Calculated properties

Gd₃Si₅/Si(110), with S segregation by r2SCAN meta-GGA -> interface energy 0.524 J/m²
Zn/ZnTe(001) by r2SCAN meta-GGA -> interface energy 0.691 J/m²
W/AlP(110) by r2SCAN meta-GGA -> interface energy 2.00 J/m²
Sc on BAs(001) by r2SCAN meta-GGA -> interface energy -2.77 J/m²
MoSi₂/Ge(111) by r2SCAN meta-GGA -> interface energy 1.68 J/m²
ScSi/Si(111), with Te segregation by r2SCAN meta-GGA -> interface energy 0.969 J/m²
Ru/CdSe(0001) by r2SCAN meta-GGA -> interface energy 1.49 J/m²
Pd/AlP(001) by r2SCAN meta-GGA -> interface energy -1.43 J/m²
Dy/SiGe(001) by r2SCAN meta-GGA -> interface energy -2.26 J/m²
Hf₃Ge₂/Ge(110) by r2SCAN meta-GGA -> interface energy 1.20 J/m²
ScSi/Si(001) by r2SCAN meta-GGA -> interface energy 1.07 J/m²
Ag/AlP(110) by r2SCAN meta-GGA -> interface energy 1.07 J/m²
K/CdTe(110) by r2SCAN meta-GGA -> interface energy -1.87 J/m²
Ho/AlAs(110) by r2SCAN meta-GGA -> interface energy -2.96 J/m²
NiSi₂/BP(110) by r2SCAN meta-GGA -> interface energy 1.43 J/m²
Ti₅Ge₃/CdZnTe₂(110) by r2SCAN meta-GGA -> interface energy 0.957 J/m²
Cu/BP(110) by r2SCAN meta-GGA -> interface energy 1.85 J/m²
interphase boundary between Mo and Pb by r2SCAN meta-GGA -> interface energy 1.40 J/m², work of separation 1.94 J/m²
ZrSi/GaAs(001) by r2SCAN meta-GGA -> interface energy 0.611 J/m²
YSb/AlSb(110) by r2SCAN meta-GGA -> interface energy 0.412 J/m²
V/AlSb(110) by r2SCAN meta-GGA -> interface energy 0.856 J/m²
Mo on BeTe(001) by r2SCAN meta-GGA -> interface energy 1.80 J/m²
Mo₃Si/GaAs(110) by r2SCAN meta-GGA -> interface energy 1.59 J/m²
YSi/BeTe(001) by r2SCAN meta-GGA -> interface energy -0.103 J/m²